Calculated properties

Formula, System, Theory, Remark, Ground-state intrinsic atomic orbital charge q_IAO of O [e]
HfO₂/SiO₂ on s-Si₀.₇₅Ge₀.₂₅(001) (pseudomorphic to Si), O atom (bonded to 2 Si at 1.61 to 1.64 Å with an angle of 139°; 3.5 Å from the defect's centre; 0.8 Å into the amorphous SiO2 from the Si0.75Ge0.25/SiO2 interface at the channel's lower face) at a Si dangling bond (backed by two Ge and one Si) (charge 0; spin moment 1 μB; 0.6 Å into the Si0.75Ge0.25 from the Si0.75Ge0.25/SiO2 interface at the channel's lower face) in a stack, hybrid DFT (HSE06), one small model of the interface; the alloy is an ordered stand-in, -0.90
SiO₂/Si₀.₅Ge₀.₅(001) strained to Si, O atom (bonded to 2 Si at 1.61 to 1.62 Å with an angle of 136°; 5.4 Å into the amorphous SiO2 from the interface) in a stack, hybrid DFT (HSE06), one small model of the interface; the alloy is an ordered stand-in, -0.92
m-HfO₂(001) on a-SiO₂, O atom (bonded to 4 Hf at 2.12 to 2.63 Å; 2.6 Å from the defect's centre; 2.6 Å into the monoclinic HfO2 from the interface) at an O vacancy (charge -1; spin moment 1 μB; 1.5 Å into the monoclinic HfO2 from the interface) in a stack, hybrid DFT (HSE06), one small model of the interface, -0.79
Si₄O₅N₂ on (001) silicon, O atom (bonded to 2 Si at 1.62 to 1.63 Å with an angle of 132°; 4.6 Å into the amorphous Si4O5N2 from the interface) in a stack, hybrid DFT (HSE06), one small model of the interface, -0.91
amorphous HfO₂/monolayer MoS₂ stack, O atom (bonded to 1 O at 1.44 Å and 1 Hf at 2.02 Å with an angle of 107°; 0.0 Å from the defect's centre; 2.4 Å into the amorphous HfO2 from the interface) at an O dangling bond (backed by one Hf) (charge +1; 2.4 Å into the amorphous HfO2 from the interface) in a stack, HSE06 on HSE06+D3(BJ) geometries, one small model of the interface; atoms move off their sites, -0.43
HfO₂/GaAs(001) stack (Ga-terminated substrate), O atom (bonded to 4 Hf at 2.15 to 2.35 Å; 5.6 Å into the amorphous HfO2 from the interface) in a stack, hybrid DFT (HSE06), one small model of the interface, -0.78
SiO₂/4H-SiC(112̄0), O atom (bonded to 2 Si at 1.63 to 1.64 Å with an angle of 138°; 2.7 Å from the defect's centre; 3.7 Å into the amorphous SiO2 from the interface) at interstitial C (charge 0; 4.7 Å into the amorphous SiO2 from the interface) in a stack, hybrid DFT (HSE06), one small model of the interface, -0.91
a-Al₂O₃-coated ZnO(112̄0), O atom (bonded to 3 Al at 1.78 to 1.88 Å; 5.8 Å into the amorphous Al2O3 from the interface) in a stack, hybrid DFT (HSE06), one small model of the interface, -0.89
a-SiO₂/a-InGaZnO₄ stack, O atom (bonded to 1 Sn at 1.92 Å and 2 In at 2.15 to 2.18 Å; bonded to the added Sn; 1.1 Å into the amorphous InGaZnO4 from the interface) at Sn on Ga's site with added H (charge +2; 3.1 Å into the amorphous InGaZnO4 from the interface) in a stack, hybrid DFT (HSE06), one small model of the interface, -0.86
Al₂O₃/GaAs(001) stack (Ga-terminated substrate), O atom (bonded to 3 Al at 1.78 to 1.87 Å; 6.0 Å into the amorphous Al2O3 from the interface) in a stack, hybrid DFT (HSE06), one small model of the interface, -0.91
SiO₂/Si₃N₄ interface, O atom (bonded to 2 Si at 1.61 Å with an angle of 143°; 5.2 Å into the amorphous SiO2 from the interface) in a stack, hybrid DFT (HSE06), one small model of the interface, -0.93
orthorhombic Hf0.5Zr0.5O2(100) on amorphous SiO2, O atom (bonded to 1 Zr at 1.94 Å and 1 Hf at 1.94 Å with an angle of 117°; 0.4 Å into the orthorhombic Hf0.5Zr0.5O2 from the interface) in a stack, hybrid DFT (HSE06), one small model of the interface; the alloy is an ordered stand-in, -0.70
SiO₂/Si₀.₇₅Ge₀.₂₅(001) strained to Si, O atom (bonded to 2 Si at 1.62 to 1.65 Å with an angle of 133°; 1.6 Å from the defect's centre; 3.0 Å into the amorphous SiO2 from the interface) at a Si dangling bond (backed by three O) (charge 0; spin moment 1 μB; 3.6 Å into the amorphous SiO2 from the interface) in a stack, hybrid DFT (HSE06), one small model of the interface; the alloy is an ordered stand-in, -0.91
a-Al₂O₃/a-InGa₃Zn₂O₈ stack, O atom (bonded to 3 Al at 1.75 to 1.96 Å; 2.3 Å from the defect's centre; 5.4 Å into the amorphous Al2O3 from the interface) at an O vacancy (charge +2; 5.2 Å into the amorphous Al2O3 from the interface) in a stack, hybrid DFT (HSE06), one small model of the interface, -0.88
amorphous ZrO2 on amorphous Al2O3, O atom (bonded to 3 Al at 1.73 to 1.90 Å; 2.2 Å from the defect's centre; 2.0 Å into the amorphous Al2O3 from the interface) at interstitial H (charge -1; 2.0 Å into the amorphous Al2O3 from the interface) in a stack, hybrid DFT (HSE06), one small model of the interface; includes a wider rearrangement of the stack, -0.90
a-Al₂O₃/a-SiO₂ stack, "O atom (bonded to 1 H at 0.98 Å, 1 Si at 1.67 Å and 1 Al at 1.95 Å; bonded to the added H; 1.0 Å into the amorphous Al2O3 from the interface) at an O vacancy with added H (charge +3; 1.9 Å into the amorphous Al2O3 from the interface) in a stack", hybrid DFT (HSE06), one small model of the interface; includes a wider rearrangement of the stack; atoms move off their sites; the passivant doesn't stay bonded at the defect, -0.74
Si2N2O on Si(001), O atom (bonded to 2 Si at 1.64 Å with an angle of 131°; 0.6 Å into the amorphous Si2N2O from the interface) in a stack, hybrid DFT (HSE06), one small model of the interface, -0.89
amorphous HfO2 on amorphous In3GaZn2O8, O atom (bonded to 1 In at 2.05 Å and 2 Hf at 2.06 to 2.16 Å; 0.3 Å into the amorphous In3GaZn2O8 from the interface) in a stack, hybrid DFT (HSE06), one small model of the interface, -0.83
HfO₂/SiO₂ (Al-doped) on Si(001), O atom (bonded to 3 Hf at 2.01 to 2.16 Å; 4.6 Å into the amorphous HfO2 from the SiO2/HfO2 interface nearest the channel's upper face) in a stack, hybrid DFT (HSE06), one small model of the interface, -0.76
Al₂O₃ on (0001)-oriented GaN, O atom (bonded to 3 Al at 1.72 to 2.00 Å; 1.9 Å from the defect's centre; 2.9 Å into the amorphous Al2O3 from the interface at the N face (000-1) of GaN) at interstitial H (charge +1; 3.5 Å into the amorphous Al2O3 from the interface at the N face (000-1) of GaN) in a stack, hybrid DFT (HSE06), one small model of the interface; the glass has partly ordered; includes a wider rearrangement of the stack, -0.90
Al2O3 on In-terminated InAs(001), O atom (bonded to 3 Al at 1.78 to 1.82 Å; 1.4 Å into the amorphous Al2O3 from the interface) in a stack, hybrid DFT (HSE06), one small model of the interface, -0.91
a-HfO₂/a-InGaZnO₄ stack, "O atom (bonded to 1 Ga at 1.81 Å, 1 Zn at 1.98 Å and 1 In at 2.11 Å; 6.5 Å into the amorphous InGaZnO4 from the interface) in a stack", hybrid DFT (HSE06), one small model of the interface, -0.94
SiO2 on GaN(1-100), O atom (bonded to 2 Si at 1.60 to 1.61 Å with an angle of 140°; 5.9 Å into the amorphous SiO2 from the interface) in a stack, hybrid DFT (HSE06), one small model of the interface, -0.93
nitrided GeO₂ film on the Ge(001) substrate, O atom (bonded to 2 Ge at 1.75 to 1.76 Å with an angle of 131°; 5.4 Å into the amorphous GeO2 from the interface) in a stack, hybrid DFT (HSE06), one small model of the interface, -0.83
atomistic model 2 of SiO₂ on the (001) surface of silicon, O atom (bonded to 2 Si at 1.61 to 1.63 Å with an angle of 140°; 1.9 Å from the defect's centre; 0.3 Å into the amorphous SiO2 from the interface) at an O vacancy with added H (charge +1; 1.3 Å into the Si from the interface) in a stack, hybrid DFT (HSE06), one small model of the interface, -0.89
a-HfO₂/a-Al₂O₃ stack, O atom (bonded to 3 Hf at 2.03 to 2.24 Å; 1.8 Å from the defect's centre; 2.5 Å into the amorphous HfO2 from the interface) at an O vacancy (charge +1; spin moment 1 μB; 4.1 Å into the amorphous HfO2 from the interface) in a stack, hybrid DFT (HSE06), one small model of the interface; includes a wider rearrangement of the stack, -0.76
amorphous Al2O3 on amorphous InGaZn4O7, O atom (bonded to 2 Al at 1.79 to 1.89 Å and 1 Zn at 1.90 Å; 2.9 Å from the defect's centre; 0.1 Å into the amorphous InGaZn4O7 from the interface) at C on O's site with added H (charge +3; 1.8 Å into the amorphous InGaZn4O7 from the interface) in a stack, hybrid DFT (HSE06), one small model of the interface; includes a wider rearrangement of the stack; a lower structure may be missing, -1.01
HfO2 on Si(001), O atom (bonded to 3 Hf at 2.03 to 2.11 Å; 2.6 Å from the defect's centre; 5.2 Å into the amorphous HfO2 from the interface) at an O vacancy (charge 0; 4.2 Å into the amorphous HfO2 from the interface) in a stack, hybrid DFT (HSE06), one small model of the interface, -0.73
a-Al₂O₃/a-In₃GaZn₂O₈ stack, O atom (bonded to 1 Zn at 1.95 Å and 2 In at 2.02 to 2.08 Å; 1.0 Å into the amorphous In3GaZn2O8 from the interface) in a stack, hybrid DFT (HSE06), one small model of the interface, -0.98
ZrO₂-on-SiO₂ dielectric stack on the (001) surface of silicon, O atom (bonded to 2 Si at 1.66 to 1.69 Å and 1 Zr at 2.49 Å; 0.6 Å into the amorphous SiO2 from the SiO2/ZrO2 interface nearest the channel's lower face) in a stack, hybrid DFT (HSE06), one small model of the interface, -0.92
cation-terminated In₀.₅Ga₀.₅As(001) capped with Al₂O₃, O atom (bonded to 3 Al at 1.76 to 1.95 Å; 2.6 Å from the defect's centre; 5.6 Å into the amorphous Al2O3 from the interface) at an O vacancy (charge 0; 4.5 Å into the amorphous Al2O3 from the interface) in a stack, hybrid DFT (HSE06), one small model of the interface; the alloy is an ordered stand-in, -0.89
a-Al₂O₃/a-Si₃N₄ stack, O atom (bonded to 1 Si at 1.66 Å and 1 Al at 1.82 Å with an angle of 129°; 1.1 Å into the amorphous Si3N4 from the interface) in a stack, hybrid DFT (HSE06), one small model of the interface, -0.93